Simulation summary

## ScMoSi [P-62m, #189]
r2SCAN results
enthalpy of formation: -0.5 eV atom⁻¹

## Ti4ON [Fdd2, #43]
r2SCAN results
enthalpy of formation: -1.7 eV atom⁻¹

## B20 TcSi
r2SCAN results
enthalpy of formation: -0.5 eV atom⁻¹

## Ru2Si [Pnma, #62]
LDA results
enthalpy of formation: -0.4 eV atom⁻¹

## SrCa2P2 [P-3m1, #164]
r2SCAN results
enthalpy of formation: -1.4 eV atom⁻¹

## ordered InAs0.5P0.5 [P-4m2, #115]
r2SCAN results
enthalpy of formation: -0.4 eV atom⁻¹

## Cd3Se2S [Cc, #9]
vdW-DF-cx results
enthalpy of formation: -0.6 eV atom⁻¹

## Sc3Al [P6_3/mmc, #194]
r2SCAN results
enthalpy of formation: -0.3 eV atom⁻¹

## LaAgOSe [P4/nmm, #129]
r2SCAN results
enthalpy of formation: -2.2 eV atom⁻¹

## La8Nb7VO32 [P2, #3]
r²SCAN+rVV10 results
enthalpy of formation: -3.4 eV atom⁻¹

## Ca2W3O8 [Cm, #8]
r²SCAN+rVV10 results
enthalpy of formation: -2.6 eV atom⁻¹

## spinel MgRh2O4 [Fd-3m, #227]
r2SCAN results
enthalpy of formation: -1.5 eV atom⁻¹

## Nb2S9 [P-1, #2]
r²SCAN+rVV10 results
enthalpy of formation: -0.7 eV atom⁻¹

## LaCoSiN [P4/nmm, #129]
r2SCAN results
enthalpy of formation: -1.1 eV atom⁻¹

## ScSbS3 [P21/m]
r²SCAN+rVV10 results
enthalpy of formation: -1.2 eV atom⁻¹

## Fe3Al8 [C2/c]
r²SCAN+rVV10 results
enthalpy of formation: -0.2 eV atom⁻¹

## Li5BiS4 [Immm, #71]
r²SCAN+D4 results
enthalpy of formation: -1.2 eV atom⁻¹

## Gd6RuBi2 [P-62m, #189]
r2SCAN results
enthalpy of formation: -0.7 eV atom⁻¹

## HBr phase III
optB86b-vdW results
enthalpy of formation: -0.2 eV atom⁻¹

## Ta2CrB6 [P6/mmm, #191]
r2SCAN results
enthalpy of formation: -0.6 eV atom⁻¹

## La4Sn2I3 [P-3m1, #164]
r²SCAN+rVV10 results
enthalpy of formation: -1.3 eV atom⁻¹

## LiCa4In3 [R32, #155]
r2SCAN results
enthalpy of formation: -0.5 eV atom⁻¹

## Y4Ga3Ge [Pmm2, #25]
r2SCAN results
enthalpy of formation: -0.8 eV atom⁻¹

## Mg3MnO4 [Cmmm, #65]
r²SCAN+U results
enthalpy of formation: -2.8 eV atom⁻¹

## HfCoGe2 [P4/nmm, #129]
r2SCAN results
enthalpy of formation: -0.4 eV atom⁻¹

## Ac3GeSe2 [Immm]
r2SCAN results
enthalpy of formation: -1.8 eV atom⁻¹

## BaLaGa3O7 [Cmm2]
r2SCAN results
enthalpy of formation: -2.7 eV atom⁻¹

## Sc2TeO6 [P321, #150]
r²SCANh results
enthalpy of formation: -2.7 eV atom⁻¹

## CsRuSe2 [C2/c], no spin
r2SCAN results
enthalpy of formation: -0.7 eV atom⁻¹

## Mn2InCr3Se8 [R-3m]
PBEsol results
enthalpy of formation: -0.4 eV atom⁻¹

## Ca4Ru6O19 [I23, #197]
r2SCAN results
enthalpy of formation: -1.7 eV atom⁻¹

## MgS2O7 [P-1, #2]
HSE06 results
enthalpy of formation: -1.7 eV atom⁻¹